Calculated properties

Calculations on Fe<sub>5</sub>Al<sub>6</sub> (space group Immm) with MACE-MPA-0 (machine-learned potential) yield a volume of 12.6 Å³/atom.
With MACE-MPA-0 (machine-learned potential), we obtain for TaNb<sub>2</sub>Mo<sub>2</sub>Si<sub>10</sub> (space group Fmmm) a volume of 14.0 Å³/atom.
With PBEsol, we obtain for Au<sub>3</sub>CuIn<sub>2</sub>Sn<sub>6</sub> (space group P-3m1) a volume of 23.8 Å³/atom.
Calculations on SrSnS<sub>2</sub> (space group Pmn2<sub>1</sub>) with r²SCAN yield a volume of 26.7 Å³/atom.